Computed values

crystal & symmetry & case & method & remark & energy of formation [eV per atom] \\
\hline
K9Te3H2F & P-3m1 & - & PET-MAD-S 1.6 (machine-learned potential) & - & -1.24 \\
ZrHfN₂ & P-6m2 & - & GGA-PBE & - & -1.72 \\
WNbS₄ & Cm & 2D sheet, 1 monolayer & PET-OMat-S (machine-learned potential) & doubtful: it includes the strain energy of another functional's geometry & -0.94 \\
NaCsF₂ & R-3m & - & r²SCAN & doubtful: it includes the strain energy of another functional's geometry & -2.80 \\
CrWPN & P3m1 & - & GGA-PBE & doubtful & -0.26 \\
LiBS₂ & I-42d & - & GGA-PBEsol & - & -0.85 \\
AlY₂Si₂ & Immm & - & GGA-PBEsol & - & -0.80 \\
Ga₃In₂As₄Sb & Cm & - & r²SCAN & - & -0.37 \\